DFT results

bare W(110) slab, HfCl4 adsorbed on a full inhibitor layer of butanethiol (bound by BuSH → C4H9S* + ½ H2; 6.1 per nm²), 1.48 nm² cell; optB88-vdW//r²SCAN+rVV10 (remark: not checked against measurements); energy change on adsorption of the intact molecule (negative if bound): -0.43 eV
amorphous Ta2O5 with 4.7 OH per nm², carrying the product of O-H* + Ru(acac)3 → O-Ru(acac)2* + Hacac, H2 adsorbed, 1.27 nm² cell; r²SCAN+rVV10 (remark: not checked against measurements; a structure isn't fully relaxed; one patch of a glass that a learned potential made; the slab has a lower form); energy change on adsorption of the intact molecule (negative if bound): -0.74 eV
bare Cu(111) slab, tetraisopropoxohafnium adsorbed on a full inhibitor layer of acetic acid (bound by AcOH → C2H3O2* + ½ H2; 6.7 per nm²), less one molecule per cell,, 1.48 nm² cell; optB88-vdW//r²SCAN+rVV10 (remark: not checked against measurements); energy change on adsorption of the intact molecule (negative if bound): -1.13 eV
bare Ru(0001) slab, HfCl4 adsorbed on a full inhibitor layer of CF3C2H4SH (bound by CF3C2H4SH → C3H4SF3* + ½ H2; 5.7 per nm²), less one molecule per cell,, 1.57 nm² cell; optB88-vdW//r²SCAN+rVV10 (remark: not checked against measurements; the reference layer relaxed to a lower form); energy change on adsorption of the intact molecule (negative if bound): -0.49 eV
bare (100) face of TiC, bis(cyclopentadienyl)ruthenium adsorbed, 1.21 nm² cell; rev-vdW-DF2//r²SCAN+rVV10 (remark: not checked against measurements); energy change on adsorption of the intact molecule (negative if bound): -0.58 eV
bare (100) face of TiN, trihydrido(trimethylamine)aluminium adsorbed, 1.16 nm² cell; RPBE//r²SCAN+rVV10 (remark: not checked against measurements; its electronic state is in doubt); energy change on adsorption of the intact molecule (negative if bound): -0.87 eV
amorphous SiO$_{2}$ with 4.1 OH/nm², MoCl5 adsorbed on a full inhibitor layer of benzoic acid (bound by PhCOOH + OH* → C7H5O2* + H2O; 3.4 per nm²), less one molecule per cell,, 1.45 nm² cell; HSE06-D3(BJ)//r²SCAN+rVV10 (remark: not checked against measurements; one patch of a glass that a learned potential made; the slab has a lower form); energy change on adsorption of the intact molecule (negative if bound): -1.42 eV
bare C54-TiSi2(001), tetrakis(dimethylamido)hafnium adsorbed on a full inhibitor layer of (dimethylamino)trimethylsilane (bound by SiMe3(NMe2) → SiC3H9* + C2H6N*; 1.3 per nm²), less one molecule per cell,, 1.57 nm² cell; r²SCAN+rVV10 (remark: not checked against measurements; includes a rearrangement of the surface; the slab has a lower form); energy change on adsorption of the intact molecule (negative if bound): -3.27 eV
bare Co(0001) slab, H2O adsorbed on a full inhibitor layer of 3-hexyne (bound by hexyne → C6H9* + ½ H2; 3.4 per nm²), 1.47 nm² cell; r²SCAN+rVV10 (remark: this method missed its lab check on layers' densities and losses); energy change on adsorption of the intact molecule (negative if bound): -0.23 eV
a-Si$_{3}$N$_{4}$ surface bearing 4.3 NH$_{2}$ groups and 4.3 NH groups per nm², tetrakis(dimethylamido)hafnium adsorbed on a full inhibitor layer of (3-aminopropyl)triethoxysilane (bound by APTES → SiC9H22NO3* + H*; 1.7 per nm²), less one molecule per cell,, 1.16 nm² cell; ωB97M-V//r²SCAN+rVV10 (remark: not checked against measurements; one patch of a glass that a learned potential made; the slab has a lower form); energy change on adsorption of the intact molecule (negative if bound): -1.31 eV
pristine NiSi(010) in the Pnma setting, where b is the smallest lattice parameter, bis(ethylcyclopentadienyl)ruthenium adsorbed, 1.13 nm² cell; r²SCAN+rVV10 (remark: not checked against measurements; crowded by its periodic images; the adsorbed molecule has a nearly broken bond; the slab has a lower form); energy change on adsorption of the intact molecule (negative if bound): -2.30 eV
wurtzite CoO(0001) with 5.7 bridging OH per nm² (a model of native cobalt oxide), MoO2Br2 adsorbed, 1.40 nm² cell; rev-vdW-DF2//r²SCAN+rVV10 (remark: not checked against measurements; includes a rearrangement of the surface; this method nearly closes the oxide's gap); energy change on adsorption of the intact molecule (negative if bound): -2.76 eV
Si(100)-(2×1), with one H on each dimer atom, carrying the product of MoOF4 → MoOF4* (with new covalent bonds, with further changes of bonds), H2 adsorbed, 1.18 nm² cell; optB88-vdW//r²SCAN+rVV10 (remark: not checked against measurements; the precursor's own reaction is doubtful); energy change on adsorption of the intact molecule (negative if bound): -0.07 eV
bare amorphous Al$_{2}$O$_{3}$ substrate, HfCl4 adsorbed on a full inhibitor layer of aniline (bound by aniline → C6H6N* + H*; 2.7 per nm²), 1.11 nm² cell; ωB97M-V//r²SCAN+rVV10 (remark: not checked against measurements; one patch of a glass that a learned potential made); energy change on adsorption of the intact molecule (negative if bound): -1.50 eV
hydroxylated ZrO$_{2}$($\bar{1}$11) in the monoclinic phase, with 4.5 bridging OH/nm², tricarbonyl(cycloheptatriene)molybdenum adsorbed, 1.33 nm² cell; HSE06-D3(BJ)//r²SCAN+rVV10 (remark: not checked against measurements; a lower, reacted state exists; includes a rearrangement of the surface); energy change on adsorption of the intact molecule (negative if bound): -1.22 eV
amorphous HfO$_{2}$ with 6.7 OH/nm², HfCl4 adsorbed on a full inhibitor layer of 1,2,4-triazole (bound by triazole + OH* → C2H2N3* + H2O; 4.2 per nm²), 1.19 nm² cell; HSE06-D3(BJ)//r²SCAN+rVV10 (remark: not checked against measurements; one patch of a glass that a learned potential made); energy change on adsorption of the intact molecule (negative if bound): -1.52 eV
amorphous MoO$_{3}$ with 4.1 OH/nm² (model of the native oxide on Mo), H2 adsorbed on a full inhibitor layer of butanethiol (bound by BuSH + OH* → C4H9S* + H2O; 4.1 per nm²), 1.46 nm² cell; r²SCAN+rVV10 (remark: this method missed its lab check on layers' densities and losses; one patch of a glass that a learned potential made); energy change on adsorption of the intact molecule (negative if bound): -0.07 eV
hydroxylated hexagonal La$_{2}$O$_{3}$(0001) (10.0 OH/nm²), MoO2Cl2 adsorbed, 1.20 nm² cell; rev-vdW-DF2//r²SCAN+rVV10 (remark: not checked against measurements; includes a surface proton's move; the slab has a lower form; the surface has many forms, and lower ones may exist); energy change on adsorption of the intact molecule (negative if bound): -2.77 eV
bare CoSi2(111), ending in a Si-Co-Si trilayer, tricarbonyl(trimethylenemethane)ruthenium adsorbed on a full inhibitor layer of (dimethylamino)trimethylsilane (bound by SiMe3(NMe2) → SiC5H14N* + H*; 2.7 per nm²), 1.10 nm² cell; optB88-vdW//r²SCAN+rVV10 (remark: not checked against measurements); energy change on adsorption of the intact molecule (negative if bound): -0.66 eV
amorphous TiO$_{2}$ with 4.1 OH per square nanometre, following O-H* + MoO$_{2}$Br$_{2}$ → O-MoO$_{2}$Br* + HBr, H2 adsorbed, 1.46 nm² cell; ωB97M-V//r²SCAN+rVV10 (remark: not checked against measurements; one patch of a glass that a learned potential made; the precursor's own reaction is doubtful); energy change on adsorption of the intact molecule (negative if bound): -0.11 eV
pristine cubic TaN(100), distorted, MoO2Cl2 adsorbed on a full inhibitor layer of pyridine (bound by pyridine → C5H4N* + ½ H2; 5.2 per nm²), 1.54 nm² cell; optB88-vdW//r²SCAN+rVV10 (remark: not checked against measurements; the adsorbed precursor is ionized, so this holds only at about one per cell; the ideal slab's distortion is peculiar to this cell; the reference layer relaxed to a lower form); energy change on adsorption of the intact molecule (negative if bound): -1.21 eV
O-precovered Mo(110) (θ = 0.5 ML, threefold hollows, 2×1 structure), bis(ethylcyclopentadienyl)ruthenium adsorbed on a full inhibitor layer of aniline (bound by aniline → C6H6N* + ½ H2; 3.9 per nm²), less one molecule per cell,, 1.82 nm² cell; rev-vdW-DF2//r²SCAN+rVV10 (remark: not checked against measurements); energy change on adsorption of the intact molecule (negative if bound): -0.62 eV
hydroxylated rutile SnO$_{2}$ (110) slab with 4.7 terminal OH/nm² and 4.7 bridging OH/nm², MoOCl4 adsorbed, 1.29 nm² cell; optB88-vdW//r²SCAN+rVV10 (remark: not checked against measurements; a lower, reacted state exists; includes a surface proton's move; sensitive to the slab's thickness); energy change on adsorption of the intact molecule (negative if bound): -1.13 eV
bare Ir(111) slab, tetrakis(dimethylamido)hafnium adsorbed on a full inhibitor layer of aniline (bound by aniline → aniline*; 1.3 per nm²), less one molecule per cell,, 1.59 nm² cell; rev-vdW-DF2//r²SCAN+rVV10 (remark: not checked against measurements); energy change on adsorption of the intact molecule (negative if bound): -2.46 eV